Compound	System	Theory	Remark	Stable charge with the Fermi level at the VBM of GaN [e]	Stable charge with the Fermi level at the CBM of GaN [e]
an O vacancy near the interface of SiO2 on GaN(1-100)	5.4 Å into the amorphous SiO2 from interface 2, at a site bonded to 2 Si	DFT-HSE06	one site in one model; shallow levels aren't counted	2	0.00
silicon dangling bond back-bonded to three nitrogen atoms near the interface of Si₃N₄ on polar GaN faces	Si₃N₄/GaN interface #2 (N-polar, (0001̄)), 1.0 Å on the amorphous Si₃N₄ side	TASK	one site in one model; shallow levels aren't counted	1	-1